Calculated properties

RbK2YI6 (R3)
functional: r²SCAN+rVV10
nearest-neighbour bond length d(Y–I): 3.04 Å
nearest-neighbour bond length d(K–I): 3.43 Å
nearest-neighbour bond length d(Rb–I): 3.51 Å

Ti6Ir2In (C2/m, No. 12)
functional: r2SCAN
nearest-neighbour bond length d(Ti–Ir): 2.62 Å
nearest-neighbour bond length d(Ti–In): 2.83 Å

Mn5Fe2 (C2/c, No. 15)
functional: r2SCAN
closest Fe–Fe contact distance: 2.45 Å
closest Mn–Mn contact distance: 2.51 Å

LaRhCuGa2 (P4/nmm, No. 129)
functional: r2SCAN
nearest-neighbour bond length d(Cu–Ga): 2.46 Å
nearest-neighbour bond length d(Rh–Ga): 2.51 Å
nearest-neighbour bond length d(La–Rh): 3.27 Å

Ca2Ag3 (Cmce, No. 64)
functional: r2SCAN
closest Ag–Ag contact distance: 2.76 Å
nearest-neighbour bond length d(Ca–Ag): 3.10 Å

Ba2Zn5Sn (Cmcm, No. 63)
functional: r2SCAN
closest Zn–Zn contact distance: 2.61 Å
nearest-neighbour bond length d(Zn–Sn): 2.77 Å
nearest-neighbour bond length d(Ba–Zn): 3.31 Å

Sr2Cu2S3 (C2/m, No. 12)
functional: r2SCAN
nearest-neighbour bond length d(Cu–S): 2.36 Å
nearest-neighbour bond length d(Sr–S): 2.84 Å

MgMnCr2Se6 (R3, No. 146)
functional: r2SCAN
nearest-neighbour bond length d(Cr–Se): 2.51 Å
nearest-neighbour bond length d(Mn–Se): 2.51 Å
nearest-neighbour bond length d(Mg–Se): 2.60 Å

Ba5Ag2Zn5 (C2/m)
functional: r2SCAN
nearest-neighbour bond length d(Ag–Zn): 2.65 Å
closest Zn–Zn contact distance: 3.39 Å
nearest-neighbour bond length d(Ba–Zn): 3.40 Å
nearest-neighbour bond length d(Ba–Ag): 3.41 Å

ordered Cs1.5K0.5SeO3 (P-3m1, No. 164)
functional: r2SCAN
nearest-neighbour bond length d(Se–O): 1.70 Å
nearest-neighbour bond length d(K–O): 2.73 Å
nearest-neighbour bond length d(Cs–O): 3.12 Å

C2H6BaN8O4 (C2/c, No. 15)
functional: r²SCAN+rVV10
nearest-neighbour bond length d(O–H): 0.98 Å
nearest-neighbour bond length d(N–H): 1.06 Å
nearest-neighbour bond length d(C–O): 1.27 Å
closest N–N contact distance: 1.30 Å
nearest-neighbour bond length d(Ba–O): 2.80 Å

C26H22MnN12 (P-1, No. 2)
functional: r²SCAN+rVV10
nearest-neighbour bond length d(C–H): 1.08 Å
closest N–N contact distance: 1.17 Å
nearest-neighbour bond length d(C–N): 1.32 Å
closest C–C contact distance: 1.38 Å
nearest-neighbour bond length d(Mn–N): 2.18 Å

FeRu5Ga4 (P4/mmm)
functional: r2SCAN
nearest-neighbour bond length d(Fe–Ru): 2.57 Å
nearest-neighbour bond length d(Ru–Ga): 2.58 Å

CsBiSiO4 (P2_1/m, No. 11)
functional: r2SCAN
nearest-neighbour bond length d(Si–O): 1.61 Å
nearest-neighbour bond length d(Bi–O): 2.18 Å
nearest-neighbour bond length d(Cs–O): 3.11 Å

YPt4Al3 (R-3m, No. 166)
functional: r2SCAN
nearest-neighbour bond length d(Pt–Al): 2.48 Å
nearest-neighbour bond length d(Y–Pt): 3.05 Å

C5H12CdCl3N (Cc, No. 9)
functional: r²SCAN+rVV10
nearest-neighbour bond length d(N–H): 1.03 Å
nearest-neighbour bond length d(H–C): 1.09 Å
nearest-neighbour bond length d(H–Cl): 2.33 Å
nearest-neighbour bond length d(Cd–Cl): 2.63 Å

LaAg2TeO6 (P2_1/c, No. 14)
functional: r2SCAN
nearest-neighbour bond length d(Te–O): 1.90 Å
nearest-neighbour bond length d(Ag–O): 2.30 Å
nearest-neighbour bond length d(La–O): 2.31 Å

SrPt2Zn3 (P6/mmm, No. 191)
functional: r2SCAN
nearest-neighbour bond length d(Pt–Zn): 2.60 Å
nearest-neighbour bond length d(Sr–Pt): 3.22 Å

VMo11 (Immm)
functional: r2SCAN
closest Mo–Mo contact distance: 2.70 Å
nearest-neighbour bond length d(V–Mo): 2.70 Å

Ti8FeCu3 (P4/mmm, No. 123)
functional: r2SCAN
nearest-neighbour bond length d(Ti–Fe): 2.55 Å
nearest-neighbour bond length d(Ti–Cu): 2.69 Å

Rb2EuF4 (I4/mmm, No. 139)
functional: r2SCAN
nearest-neighbour bond length d(Eu–F): 2.35 Å
nearest-neighbour bond length d(Rb–F): 2.66 Å

Fr2LaAgBr6 (Fm-3m, No. 225)
functional: r²SCAN+rVV10
nearest-neighbour bond length d(Ag–Br): 2.81 Å
nearest-neighbour bond length d(La–Br): 2.90 Å
nearest-neighbour bond length d(Fr–Br): 4.04 Å

Ca3GaAlSi2 (Imm2, No. 44)
functional: r2SCAN
nearest-neighbour bond length d(Ga–Si): 2.45 Å
nearest-neighbour bond length d(Al–Si): 2.46 Å
nearest-neighbour bond length d(Ga–Al): 2.46 Å
nearest-neighbour bond length d(Ca–Ga): 3.11 Å
nearest-neighbour bond length d(Ca–Si): 3.13 Å

Ti2NbAu (P4/mmm, No. 123)
functional: r2SCAN
nearest-neighbour bond length d(Ti–Au): 2.79 Å
nearest-neighbour bond length d(Ti–Nb): 2.79 Å